Calculated properties

At the LAK on r²SCAN geometries level, an In atom (bonded to 6 O; 2.62 Å from the defect) at an O vacancy holding two H (charge +2; as one H on metal and a hydroxyl; the missing O was bonded to 2 In and 1 Zn; nearest metals Zn at 1.9 Å, In at 2.3 Å, In at 2.5 Å, Zn at 2.7 Å and In at 3.4 Å) in non-crystalline In-Zn oxide of metal composition In:Zn = 5:1 (remark: such values missed their lab check, which had only other elements; a learned potential made the glass) shows a ¹¹⁵In quadrupole coupling C_Q (eQV_zz/h) of -318 MHz.

According to LAK on r²SCAN geometries, an In atom (bonded to 6 O; 2.92 Å from the defect) at an O vacancy (charge +2; the missing O was bonded to 4 In; nearest metals In at 2.3 Å, In at 2.5 Å, In at 2.6 Å, In at 2.9 Å and In at 3.2 Å) in non-crystalline In–Ga–Zn oxide with [In]:[Ga]:[Zn] = 3:2:1 (remark: such values missed their lab check, which had only other elements; a learned potential made the glass) has a ¹¹⁵In quadrupole coupling C_Q (eQV_zz/h) of 197 MHz.

At the LAK on r²SCAN geometries level, an In atom (bonded to 5 O; 3.67 Å from the defect) at an O vacancy holding one H (charge +1; as H on metal; the missing O was bonded to 2 In and 2 Zn; nearest metals Zn at 1.8 Å, Zn at 2.0 Å, In at 2.1 Å, In at 3.0 Å and In at 3.7 Å) in non-crystalline In-Zn oxide of metal composition In:Zn = 2:1 (remark: such values missed their lab check, which had only other elements; a learned potential made the glass; includes a lasting rearrangement of the glass) shows a ¹¹⁵In quadrupole coupling C_Q (eQV_zz/h) of 163 MHz.

According to r²SCAN, an In atom (bonded to 6 O; 2.17 Å from the defect) at an O vacancy (charge +2; the missing O was bonded to 2 In and 2 Ga; nearest metals In at 1.8 Å, Ga at 2.1 Å, In at 2.2 Å, Ga at 2.6 Å and Ga at 3.4 Å) in non-crystalline In-Ga oxide of metal composition In:Ga = 2:1 (remark: such values missed their lab check, which had only other elements; a learned potential made the glass; includes a lasting rearrangement of the glass) has a ¹¹⁵In quadrupole coupling C_Q (eQV_zz/h) of 282 MHz and a η_Q of 0.13.

At the LAK on r²SCAN geometries level, an In atom (bonded to 6 O; 3.71 Å from the defect) at an O vacancy with one H 2.3 Å away (charge -1; as H on metal; the missing O was bonded to 3 In and 1 Ga; the metals nearest to the vacant site are Ga at 1.8 Å, In at 2.1 Å, In at 2.3 Å, In at 2.7 Å and Zn at 3.0 Å) in non-crystalline In–Ga–Zn oxide with [In]:[Ga]:[Zn] = 3:1:2 (remark: such values missed their lab check, which had only other elements; a learned potential made the glass; the structure isn't a minimum in HSE06; it may ionize in a larger cell; metals trap two of the electrons, and in HSE06 such forms are almost never as stable as charge +1) shows a ¹¹⁵In quadrupole coupling C_Q (eQV_zz/h) of 155 MHz.

At the HSE06 on r²SCAN geometries level, an In atom (bonded to 6 O at 2.09 to 2.35 Å) in non-crystalline In–Ga–Zn oxide with [In]:[Ga]:[Zn] = 5:1:6 (defect-free, quenched sample 5) (remark: such values missed their lab check, which had only other elements; a learned potential made the glass) shows a ¹¹⁵In quadrupole coupling C_Q (eQV_zz/h) of -174 MHz.

At the HSE06 on r²SCAN geometries level, an In atom (bonded to 5 O; to 6 O without the defect; 2.85 Å from the defect) at interstitial H (charge +1; as a hydroxyl; nearest metals Ga at 2.5 Å, In at 2.7 Å, In at 2.9 Å, Zn at 3.1 Å and Ga at 3.1 Å) in amorphous In-Ga-Zn oxide (In:Ga:Zn = 2:3:1) (remark: such values missed their lab check, which had only other elements; a learned potential made the glass) shows a ¹¹⁵In quadrupole coupling C_Q (eQV_zz/h) of 296 MHz.

According to HSE06 on r²SCAN geometries, an In atom (bonded to 5 O at 2.11 to 2.18 Å) in non-crystalline In–Ga–Zn oxide with [In]:[Ga]:[Zn] = 3:1:1 (defect-free, quenched sample 8) (remark: such values missed their lab check, which had only other elements; a learned potential made the glass) has a ¹¹⁵In quadrupole coupling C_Q (eQV_zz/h) of 240 MHz.

At the r²SCAN level, an In atom (with a share of the trapped electrons; neighbours O at 2.10, 2.17, 2.24 and 2.29 Å; nearest metal In at 2.92 Å; 1.67 Å from the defect) at an O vacancy with one H 4.1 Å away (charge -1; as H on metal; the missing O was bonded to 3 In and 1 Ga; the metals nearest to the vacant site are In at 1.6 Å, In at 1.7 Å, In at 2.5 Å, In at 3.3 Å and In at 3.4 Å) in non-crystalline In–Ga–Zn oxide with [In]:[Ga]:[Zn] = 4:1:1 (remark: such values missed their lab check, which had only other elements; a learned potential made the glass; it may ionize in a larger cell; metals trap two of the electrons, and in HSE06 such forms are almost never as stable as charge +1; the sign means little, as η is near 1) shows a ¹¹⁵In quadrupole coupling C_Q (eQV_zz/h) of 249 MHz and a η_Q of 0.95.

According to r²SCAN, an In atom (bonded to 5 O; 3.78 Å from the defect) at an O vacancy (charge +2; the missing O was bonded to 2 In and 2 Ga; nearest metals Ga at 2.0 Å, Ga at 2.1 Å, In at 2.4 Å, In at 2.5 Å and Ga at 3.2 Å) in amorphous In-Ga oxide (In:Ga = 1:1) (remark: such values missed their lab check, which had only other elements; a learned potential made the glass) has a ¹¹⁵In quadrupole coupling C_Q (eQV_zz/h) of -211 MHz and a η_Q of 0.63.

According to LAK on r²SCAN geometries, an In atom (bonded to 4 O; to 5 O without the defect; 2.42 Å from the defect) at an O vacancy (charge 0; the missing O was bonded to 3 In and 1 Ga; nearest metals Ga at 1.7 Å, In at 1.9 Å, In at 2.4 Å, In at 2.9 Å and In at 3.5 Å) in amorphous In-Ga-Zn oxide (In:Ga:Zn = 10:1:1) (remark: such values missed their lab check, which had only other elements; a learned potential made the glass) has a ¹¹⁵In quadrupole coupling C_Q (eQV_zz/h) of 221 MHz.

At the r²SCAN level, an In atom (bonded to 5 O; 3.43 Å from the defect) at interstitial H (charge -1; as a hydroxyl; nearest metals Ga at 2.4 Å, Ga at 2.4 Å, Ga at 2.5 Å, In at 2.6 Å and Ga at 3.1 Å) in amorphous In-Ga oxide (In:Ga = 1:2) (remark: such values missed their lab check, which had only other elements; a learned potential made the glass; metals trap two of the electrons, and in HSE06 such forms are almost never as stable as charge +1; includes a lasting rearrangement of the glass) shows a ¹¹⁵In quadrupole coupling C_Q (eQV_zz/h) of -217 MHz and a η_Q of 0.80.

According to r²SCAN, an In atom (with a share of the trapped electrons; neighbours O at 2.19, 2.20, 2.21, 2.26 and 2.28 Å; nearest metal Zn at 2.82 Å; 6.67 Å from the defect) at interstitial H (charge -1; as a hydroxyl; nearest metals Zn at 2.7 Å, In at 2.7 Å, Zn at 2.8 Å, Zn at 3.1 Å and Zn at 3.1 Å) in non-crystalline In-Zn oxide of metal composition In:Zn = 1:2 (remark: such values missed their lab check, which had only other elements; a learned potential made the glass; it may ionize in a larger cell; metals trap two of the electrons, and in HSE06 such forms are almost never as stable as charge +1; includes a lasting rearrangement of the glass) has a ¹¹⁵In quadrupole coupling C_Q (eQV_zz/h) of -119 MHz and a η_Q of 0.61.

According to LAK on r²SCAN geometries, an In atom (neighbours O at 2.07, 2.14, 2.14, 2.20, 2.23 and 2.62 Å; nearest metal Zn at 2.86 Å; 2.53 Å from the defect) at interstitial H (charge +1; as a hydroxyl; nearest metals Zn at 2.4 Å, In at 2.5 Å, Zn at 2.7 Å, In at 2.7 Å and Ga at 3.0 Å) in non-crystalline In–Ga–Zn oxide with [In]:[Ga]:[Zn] = 2:1:3 (remark: such values missed their lab check, which had only other elements; a learned potential made the glass; includes a lasting rearrangement of the glass) has a ¹¹⁵In quadrupole coupling C_Q (eQV_zz/h) of -193 MHz and a η_Q of 0.45.

At the r²SCAN level, an In atom (bonded to 5 O; 3.53 Å from the defect) at interstitial H (charge +1; as a hydroxyl; nearest metals Zn at 2.3 Å, Ga at 2.5 Å, Zn at 2.5 Å, In at 2.7 Å and Ga at 2.9 Å) in amorphous In-Ga-Zn oxide (In:Ga:Zn = 2:1:2) (remark: such values missed their lab check, which had only other elements; a learned potential made the glass) shows a ¹¹⁵In quadrupole coupling C_Q (eQV_zz/h) of 226 MHz and a η_Q of 0.20.

At the HSE06 on r²SCAN geometries level, an In atom (bonded to 5 O at 2.08 to 2.19 Å) in non-crystalline In–Ga–Zn oxide with [In]:[Ga]:[Zn] = 1:2:1 (defect-free, quenched sample 5) (remark: such values missed their lab check, which had only other elements; a learned potential made the glass) shows a ¹¹⁵In quadrupole coupling C_Q (eQV_zz/h) of 288 MHz.

At the r²SCAN level, an In atom (bonded to 5 O at 2.05 to 2.25 Å) in amorphous In2O3 (defect-free, quenched sample 7) (remark: such values missed their lab check, which had only other elements; a learned potential made the glass; the sign means little, as η is near 1) shows a ¹¹⁵In quadrupole coupling C_Q (eQV_zz/h) of -206 MHz and a η_Q of 0.97.

At the r²SCAN level, an In atom (bonded to 6 O at 2.09 to 2.31 Å) in non-crystalline In-Ga oxide of metal composition In:Ga = 3:1 (defect-free, quenched sample 6) (remark: such values missed their lab check, which had only other elements; a learned potential made the glass) shows a ¹¹⁵In quadrupole coupling C_Q (eQV_zz/h) of 217 MHz and a η_Q of 0.42.

At the HSE06 on r²SCAN geometries level, an In atom (bonded to 5 O; 3.63 Å from the defect) at an O vacancy (charge +2; the missing O was bonded to 4 In; nearest metals In at 2.2 Å, In at 2.3 Å, In at 2.4 Å, In at 2.8 Å and Zn at 3.2 Å) in non-crystalline In-Zn oxide of metal composition In:Zn = 1:1 (remark: such values missed their lab check, which had only other elements; a learned potential made the glass) shows a ¹¹⁵In quadrupole coupling C_Q (eQV_zz/h) of 336 MHz.